* TiSn$_4$S$_8$Se$_2$ [P3m1]: PET-MAD-S 1.6+D3(BJ) (machine-learned potential) elastic stiffness c44 10.09 GPa
* MgCd$_2$Zn$_2$S$_5$ [R3m], at 6 gigapascals: GGA-PBE lowest optical-branch frequency at the BZ center (negative for an imaginary mode) 28.71 cm⁻¹, average electronic part of the relative permittivity 5.554, long-wavelength refractive index n$_∞$ averaged over polarisation directions 2.357
* ScAlN$_2$ [Cm]: r²SCAN0 computed lowest direct bandgap 4.907 eV
* TiOsP [P-62m]: r2SCAN meta-GGA E$_f$ -0.91 eV atom⁻¹